Simulation summary

* C4Hf6N3Nb [R3m]: PET-OMAD-S (machine-learned potential) stiffness matrix element C44 191.9 GPa, Poisson's ratio (Hill) 0.232, v_L (polycrystal) 6.039 km s⁻¹, isotropic aggregate V_S 3.567 km s⁻¹, Debye temperature derived from elastic moduli 517.5 K
* Co3Pd [P-6m2]: MACE-MPA-0 (machine-learned potential) stiffness matrix element C44 70.49 GPa, Poisson's ratio (Hill) 0.302, v_L (polycrystal) 5.634 km s⁻¹, isotropic aggregate V_S 3.000 km s⁻¹, Debye temperature derived from elastic moduli 433.5 K
* As2LiMnSr [I-4m2]: PET-OMat-S (machine-learned potential) stiffness matrix element C44 24.07 GPa, Poisson's ratio (Hill) 0.258, v_L (polycrystal) 4.002 km s⁻¹, isotropic aggregate V_S 2.286 km s⁻¹, Debye temperature derived from elastic moduli 274.1 K
* Cd2Te3Zn [I-4m2]: PET-OMat-S (machine-learned potential) stiffness matrix element C44 21.42 GPa, Poisson's ratio (Hill) 0.315, v_L (polycrystal) 3.233 km s⁻¹, isotropic aggregate V_S 1.679 km s⁻¹, Debye temperature derived from elastic moduli 172.7 K
* Al2NP [R3m]: MACE-MPA-0 (machine-learned potential) stiffness matrix element C44 54.94 GPa
* Fe2PtNi [R3m]: MACE-MPA-0 (machine-learned potential) stiffness matrix element C44 43.50 GPa, Poisson's ratio (Hill) 0.370, v_L (polycrystal) 4.505 km s⁻¹, isotropic aggregate V_S 2.047 km s⁻¹, Debye temperature derived from elastic moduli 292.0 K
* AlGaNP [P3m1]: SevenNet-l3i5 (machine-learned potential) stiffness matrix element C44 37.90 GPa, Poisson's ratio (Hill) 0.329, empirical-model Hv 5.585 GPa, v_L (polycrystal) 6.179 km s⁻¹, isotropic aggregate V_S 3.120 km s⁻¹, Debye temperature derived from elastic moduli 417.9 K
* Ti3Co3Ge2Si [P-6]: SevenNet-l3i5 (machine-learned potential) stiffness matrix element C44 73.82 GPa, Poisson's ratio (Hill) 0.338, v_L (polycrystal) 5.854 km s⁻¹, isotropic aggregate V_S 2.895 km s⁻¹, Debye temperature derived from elastic moduli 406.4 K
* Ag2CoMnO4 [I-4m2]: PET-OMat-S (machine-learned potential) stiffness matrix element C44 31.00 GPa, Poisson's ratio (Hill) 0.385, v_L (polycrystal) 5.014 km s⁻¹, isotropic aggregate V_S 2.167 km s⁻¹, Debye temperature derived from elastic moduli 319.8 K
* Cu6IrPt [P-6m2]: PET-OMat-S (machine-learned potential) stiffness matrix element C44 42.55 GPa
* CdHgMgTe3 [P3m1]: PET-MAD-S 1.6 (machine-learned potential) stiffness matrix element C44 7.60 GPa, Poisson's ratio (Hill) 0.381, v_L (polycrystal) 2.958 km s⁻¹, isotropic aggregate V_S 1.299 km s⁻¹, Debye temperature derived from elastic moduli 133.7 K
* Al3AsPSb [P3m1]: PET-OMat-S (machine-learned potential) stiffness matrix element C44 31.38 GPa, Poisson's ratio (Hill) 0.261, empirical-model Hv 5.364 GPa, v_L (polycrystal) 5.631 km s⁻¹, isotropic aggregate V_S 3.204 km s⁻¹, Debye temperature derived from elastic moduli 364.2 K
* CrTeO6 [P4mm]: PET-OMat-S (machine-learned potential) stiffness matrix element C44 5.58 GPa, Poisson's ratio (Hill) 0.342
* InN2Sc [P4/mmm]: PET-OMat-S (machine-learned potential) stiffness matrix element C44 120.8 GPa
* Ge2MgO6Zn [R3]: SevenNet-l3i5 (machine-learned potential) stiffness matrix element C44 47.21 GPa, Poisson's ratio (Hill) 0.309, v_L (polycrystal) 6.888 km s⁻¹, isotropic aggregate V_S 3.623 km s⁻¹, Debye temperature derived from elastic moduli 555.8 K
* BIn6N8Sc [P-42m]: MACE-MPA-0 (machine-learned potential) stiffness matrix element C44 64.25 GPa